Task: estimate the r²SCAN result for tetragonal B2Fe4Hf (#136).
Answer: net magnetization 1.20 μ_B/atom

Task: estimate the r²SCAN result for orthorhombic Rh5V (#65).
Answer: net magnetization 0.00 μ_B/atom